DFT results

Tl2MnAcCl8 (space group P-1)
functional: r2SCAN+U+rVV10
electron DOS mass mde: 6.0 mₑ
effective density of states at the conduction band edge at 300 K: 3.7e+20 per cm³
energy offset of the next same-spin conduction band: 2.42 eV
mh: 3.4 mₑ
mh* (DOS): 4.6 mₑ
effective DOS Nv (T = 300 K): 2.5e+20 per cm³

C₆H₁₂O₂N₂ (space group P1̄)
functional: r2SCAN+rVV10
electron DOS mass mde: 1.7 mₑ
effective density of states at the conduction band edge at 300 K: 5.6e+19 per cm³
energy separation between the two lowest conduction bands: 0.68 eV
mh: 5.3 mₑ
mh* (DOS): 6.3 mₑ
effective DOS Nv (T = 300 K): 4e+20 per cm³

molybdenum ferrite (space group C2/m)
functional: r2SCAN+U
electron DOS mass mde: 7.5 mₑ
effective density of states at the conduction band edge at 300 K: 5.1e+20 per cm³
energy offset of the next same-spin conduction band: 0.00 eV
separation between the spin-up and spin-down conduction band minima: 1.31 eV
mh: 5.8 mₑ
mh* (DOS): 6.9 mₑ

SrGaAlSe₄ (space group P4/nbm)
functional: r2SCAN+rVV10
electron DOS mass mde: 0.35 mₑ
effective density of states at the conduction band edge at 300 K: 5.3e+18 per cm³
energy separation between the two lowest conduction bands: 1.78 eV
mh: 0.83 mₑ
mh* (DOS): 2.7 mₑ
effective DOS Nv (T = 300 K): 1.1e+20 per cm³

RbCdInBr₆ (space group P312)
functional: r2SCAN+rVV10
electron DOS mass mde: 0.58 mₑ
effective density of states at the conduction band edge at 300 K: 1.1e+19 per cm³
energy separation between the two lowest conduction bands: 1.14 eV
mh: 5.2 mₑ
mh* (DOS): 18 mₑ
effective DOS Nv (T = 300 K): 1.9e+21 per cm³

BS2F3 (space group C2/c)
functional: r2SCAN+rVV10
electron DOS mass mde: 4.8 mₑ
effective density of states at the conduction band edge at 300 K: 2.6e+20 per cm³
energy separation between the two lowest conduction bands: 0.00 eV
mh: 1.4 mₑ
mh* (DOS): 3.8 mₑ
effective DOS Nv (T = 300 K): 1.9e+20 per cm³

ordered Na₁.₅Li₀.₅RuO₃ (space group C2/m)
functional: r²SCAN
electron DOS mass mde: 13 mₑ
effective density of states at the conduction band edge at 300 K: 1.2e+21 per cm³
energy offset of the next same-spin conduction band: 0.03 eV
mh: 20 mₑ
mh* (DOS): 19 mₑ
effective DOS Nv (T = 300 K): 2e+21 per cm³

C₆H₆S₅ (space group P2₁/c)
functional: r2SCAN+rVV10
electron DOS mass mde: 4.5 mₑ
effective density of states at the conduction band edge at 300 K: 2.4e+20 per cm³
energy separation between the two lowest conduction bands: 0.00 eV
mh: 3.8 mₑ
mh* (DOS): 4.7 mₑ
effective DOS Nv (T = 300 K): 2.6e+20 per cm³

thulium formate (space group R3m)
functional: r²SCAN
electron DOS mass mde: 2.1 mₑ
effective density of states at the conduction band edge at 300 K: 7.5e+19 per cm³
energy separation between the two lowest conduction bands: 0.00 eV
mh: 2.0 mₑ
mh* (DOS): 11 mₑ
effective DOS Nv (T = 300 K): 8.8e+20 per cm³

Sn₁₅Os₃O₁₄ (space group Cm)
functional: r²SCAN
electron DOS mass mde: 1.0 mₑ
effective density of states at the conduction band edge at 300 K: 2.6e+19 per cm³
energy separation between the two lowest conduction bands: 0.48 eV
mh: 2.9 mₑ
mh* (DOS): 4.9 mₑ
effective DOS Nv (T = 300 K): 2.7e+20 per cm³

C4H2O3 (space group P212121)
functional: r2SCAN+rVV10
electron DOS mass mde: 8.0 mₑ
effective density of states at the conduction band edge at 300 K: 5.7e+20 per cm³
energy separation between the two lowest conduction bands: 0.00 eV
mh: 4.3 mₑ
mh* (DOS): 8.8 mₑ
effective DOS Nv (T = 300 K): 6.6e+20 per cm³

KNa₂Ni₂O₄ (space group P2₁/c)
functional: r2SCAN+U
electron DOS mass mde: 19 mₑ
effective density of states at the conduction band edge at 300 K: 2.1e+21 per cm³
energy offset of the next same-spin conduction band: 0.00 eV
separation between the spin-up and spin-down conduction band minima: 0.34 eV
mh: 5.3 mₑ
mh* (DOS): 11 mₑ